First-principles data

Ag_3 on clean Si(100)-p(2×2) with buckled dimers, lowest-energy structure found, unreacted with the surface by rev-vdW-DF2 (remark: the same calculation in r2SCAN+rVV10 missed its lab check; may include a change of the surface itself) => binding energy per atom relative to isolated adatoms (positive = bound) 0.08 eV, binding energy of one atom to the rest of the adsorbed cluster, relative to an isolated adatom (positive if bound) 0.07 eV, ΔE per atom relative to bulk metal 0.29 eV, per-atom atomization energy of the supported cluster, to free atoms and the bare surface 2.47 eV
Si dangling bond (backed by two Si and one Ge) with P in place of the Si near the interface of HfO2/SiO2 on Si0.75Ge0.25(001) strained to Si, 0.5 Å from interface 1 into the Si<sub>0.75</sub>Ge<sub>0.25</sub>, whose upper (001) face abuts SiO<sub>2</sub> by DFT-HSE06 (remark: one site in one model; not checked against measurements) => passivation reaction energy (negative if exothermic) exchanging atoms with black P and Si (Fermi level at mid-gap of Si0.75Ge0.25) -1.26 eV
sinoite (Si<sub>2</sub>ON<sub>2</sub>), interstitial Ni atom by r2SCAN with HSE06 band edges (remark: a lower state may be missing) => ZPL (h⁺ capture at q = 0) 3.77 eV, Franck–Condon shift for hole capture at charge 0 1.95 eV, average phonon energy ⟨ħω⟩ for hole trapping at a defect of charge 0 53 meV, lower limit of the Huang-Rhys parameter for hole capture at q = 0 37.0, crossing-point barrier for nonradiative multiphonon hole capture by the center in charge state 0 0.42 eV, PL FWHM (300 K, hole capture, initial charge 0) 0.86 eV
wurtzite AlN co-doped with Ca (8.33% of cation sites) and Si (8.33% of cation sites), (0001) film, ε<sub>xx</sub> = ε<sub>yy</sub> = -1%, single SQS cell (Al<sub>40</sub>Ca<sub>4</sub>Si<sub>4</sub>N<sub>48</sub>) by DFT-r2SCAN (remark: the same calculation in r2SCAN+rVV10 missed its lab check) => thickness-extensional coupling factor squared, k_t² 4.9 %
MoCl<sub>5</sub>···cyclo[OSiH<sub>2</sub>OSiH<sub>2</sub>OSiH<sub>2</sub>] reactant complex leading to Mo(OSiH<sub>2</sub>OSiH<sub>2</sub>OSiH<sub>2</sub>Cl)Cl<sub>4</sub> in the gas phase, doublet; second reactant: a molecular model of a siloxane ring of three Si; surface modeled: silica by r2SCAN-D4//ωB97X-D3(BJ) (remark: not checked against measurements) => enthalpy change from the free reactants at 298 K -35.3 kJ/mol
rutile TiO2 with 2 Al for Ti and 1 O vacancy in 16 formula units, lowest arrangement found, (101) film clamped to the lattice of MoO2, space group P1, the ideal rutile cell's axes by r2SCAN+rVV10 (remark: not checked against measurements; the rutile cell can't hold a distortion that may lower it; for one orientation of the dopants; the cell is polar, so this may be a frozen ferroelectric's response; undoped rutile TiO2 comes out much too soft; includes local shifts around the defects) => ionic polarization P<sub>ion</sub> (nominal charges) 8.3 μC/cm2
wurtzite-type GaN doped with zinc on 4.17% of the cation sites and oxygen on 4.17% of the anion sites, stress-free, single Ga<sub>46</sub>Zn<sub>2</sub>N<sub>46</sub>O<sub>2</sub> special quasirandom structure, collective polarization reversal through the hexagonal-BN-like intermediate by r2SCAN+rVV10 => P<sub>sp</sub> (half the switching charge along c) 131.9 μC/cm2, average relative displacement of anions and cations on polarization reversal 1.278 angstrom, effective anion charge averaged over the switching path -2.92 e
amorphous Al<sub>2</sub>O<sub>3</sub> film with TiN(001) top and bottom electrodes, interface #2 by DFT-PBEsol (remark: one small model of the interface; the same calculation in HSE06 failed its lab check on electron barriers) => p-type SBH, E<sub>F</sub> − E<sub>VBM</sub>(oxide) 3.17 eV